Computed values

HSE06//r2SCAN+rVV10 predicts that β-Si$_{3}$N$_{4}$(10$\bar{1}$0) with 4.5 NH$_{2}$ and 4.5 NH per nm², after replacing 0.8 NH$_{2}$ per nm² by F (lateral cell area of 1.32 nm²) has a change in the vacuum level from the unmodified surface, with potentials aligned deep in the slab of 0.23 eV. r2SCAN+rVV10 predicts that rutile TiO$_{2}$(110), fluorinated and reconstructed, carrying terminal plus bridging F after substitution of 2.6 O per nm² by 2 F apiece (lateral cell area of 1.15 nm²) (remark: a rebuilt layer, which a real surface needn't reach; sensitive to the slab's thickness) has a change in the vacuum level from the unmodified surface, with potentials aligned deep in the slab of 0.10 eV. r2SCAN+rVV10 predicts that initially unpassivated, dimerized germanium (100) in the buckled p(2×2) structure, after adsorbing 1.6 iodine atoms per nm² (lateral cell area of 1.28 nm²) (remark: this method missed its lab check on level shifts) has a change in the vacuum level from the unmodified surface, with potentials aligned deep in the slab of 0.37 eV. rev-vdW-DF2//r2SCAN+rVV10 predicts that GaN(10-10), with one OH on each top Ga and one H on each top N, after replacing 2.0 OH per nm² by Cl (0.99 nm² cell) has a change in the vacuum level from the unmodified surface, with potentials aligned deep in the slab of 0.49 eV. r2SCAN+rVV10 predicts that AlN(0001), with three F for every four top Al atoms, after replacing 2.0 N per nm² by 3 F each (lateral cell area of 1.00 nm²) (remark: a rebuilt layer, which a real surface needn't reach; the polar slab has an unscreened field) has a change in the vacuum level from the unmodified surface, with potentials aligned deep in the slab of -0.44 eV.